AgRhLa4 (C2/c, No. 15) | DFT-r2SCAN | EFG tensor eigenvalue Vzz for Rh 15.9 ×10²¹ V/m² | Rh quadrupolar asymmetry parameter ηQ 0.42 | EFG tensor eigenvalue Vzz for Ag -3.26 ×10²¹ V/m² | Ag quadrupolar asymmetry parameter ηQ 0.31
AuY2O2 (I4/mmm, No. 139) | DFT-r2SCAN | EFG tensor eigenvalue Vzz for Au 36.0 ×10²¹ V/m² | Au quadrupolar asymmetry parameter ηQ 0.00 | magnitude of CQ(Au) 476 MHz | highest ν_NQR(Au) 238 MHz
Ta(100) (Im-3m)/PbS(100) (Fm-3m) | r2SCAN+rVV10 with HSE06 band edges (remark: this method failed a lab check: a barrier's change between two metals on one substrate) | electron injection barrier -0.01 eV
BiBa2SbS5 (Cmc21, No. 36), electron carriers | r2SCAN + SOC (remark: The undoped crystal's own electrons and holes change the coefficient by 10 μV/K or more up to 10¹⁹ per cm³ at 300 K, up to 10²⁰ at 600 K and up to 10²⁰ at 900 K, and the second set's often at heavier doping and lower temperature too. Those values, of which some even have their sign reversed, hang on the gap, and on giving electrons and holes the same relaxation time. r2SCAN can close a real gap. HSE06 gives these bands a gap of 0.22 eV) | Seebeck coefficient α for a doping density of 1e+19/cm³ at 900 K 18 uV/K
AuIr2Mg6 (P-3m1, No. 164), Au-197 Moessbauer spectrometry | DFT-r2SCAN | quadrupole splitting (QS) at the Au site 0.27 mm/s | EFG tensor eigenvalue Vzz for Au 2.56 ×10²¹ V/m² | Au quadrupolar asymmetry parameter ηQ 0.00
HgAsBr (P21/m, No. 11) | r2SCAN+rVV10 | EFG tensor eigenvalue Vzz for Hg -33.6 ×10²¹ V/m² | Hg quadrupolar asymmetry parameter ηQ 0.43 | magnitude of CQ(Hg) 314 MHz | highest ν_NQR(Hg) 162 MHz
Sr5Au2Zn (I4/mcm), 197Au Mössbauer spectrum | DFT-r2SCAN | quadrupole splitting (QS) at the Au site -1.07 mm/s | EFG tensor eigenvalue Vzz for Au -10.1 ×10²¹ V/m² | Au quadrupolar asymmetry parameter ηQ 0.04
NbMn2Se6 (C2/m, No. 12) | r2SCAN + SOC | orbital magnetic moment of manganese with spins along [−0.46 0 1] 0.030 Bohr magnetons | orbital magnetic moment of niobium with spins along [−0.46 0 1] -0.010 Bohr magnetons | m_orb(Mn) for M ∥ b 0.028 Bohr magnetons
MoW3Se6S2 (P3m1, No. 156), electron carriers | r2SCAN + SOC (remark: The undoped crystal's own electrons and holes change the coefficient by 10 μV/K or more up to 10¹⁸ per cm³ at 600 K and up to 10¹⁹ at 900 K, and the second set's often at heavier doping and lower temperature too. Those values hang on the gap, and on giving electrons and holes the same relaxation time. r2SCAN usually makes a gap too narrow. HSE06 gives these bands a gap of 0.78 eV) | peak thermoelectric power factor per relaxation time at 600 K for a thermopower magnitude of 100 μV/K or more 8.1 ×10¹⁰ W/(m K² s) | peak thermoelectric power factor per relaxation time at 900 K for a thermopower magnitude of 100 μV/K or more 13 ×10¹⁰ W/(m K² s)
AuPtPd4 (P4/mmm, No. 123) | DFT-r2SCAN | EFG tensor eigenvalue Vzz for Pt -0.26 ×10²¹ V/m² | Pt quadrupolar asymmetry parameter ηQ 0.00 | EFG tensor eigenvalue Vzz for Au 1.42 ×10²¹ V/m² | Au quadrupolar asymmetry parameter ηQ 0.00 | magnitude of CQ(Au) 18.8 MHz | highest ν_NQR(Au) 9.39 MHz
ZnFe3Nb2 (P63/mmc, No. 194) | r2SCAN + SOC | orbital moment per Fe atom (M ∥ c) 0.049 Bohr magnetons | iron orbital moment m_orb for S ∥ a 0.048 Bohr magnetons
Co2CaO4 (Pnma, No. 62) | GW (G0W0@r2SCAN) | theoretical lowest direct bandgap 2.11 eV
CaPt3O6 (Cmmm), Cl on O's site, site 8p at 0.21 0.37 0 | DFT-HSE06 (remark: further charges may be stable) | ε(0/+1) − Ev 0.58 eV | Ec − ε(0/+1) 0.52 eV
Pb2InPt2RhCe3 (Amm2, No. 38) | DFT-r2SCAN | magnitude of CQ(In) 47.3 MHz | highest ν_NQR(In) 7.66 MHz | EFG tensor eigenvalue Vzz for Pb 12.6 ×10²¹ V/m² | Pb quadrupolar asymmetry parameter ηQ 0.48
MgSrBaSb2 (Cmc21, No. 36) | r2SCAN + SOC (remark: The undoped crystal's own electrons and holes change the coefficient by 10 μV/K or more up to 10¹⁸ per cm³ at 900 K, and the second set's often at heavier doping and lower temperature too. Those values hang on the gap, and on giving electrons and holes the same relaxation time. r2SCAN usually makes a gap too narrow. HSE06 gives these bands a gap of 0.86 eV) | intrinsic Seebeck coefficient along the b axis at 600 K -70 uV/K
VCuAgO4 (I-4, No. 82) | DFT-r2SCAN | rms vibrational amplitude of silver along a single axis at T = 0 K 0.049 Å | rms vibrational amplitude of copper along a single axis at T = 0 K 0.047 Å | rms vibrational amplitude of vanadium along a single axis at T = 0 K 0.043 Å | rms vibrational amplitude of oxygen along a single axis at T = 0 K 0.065 Å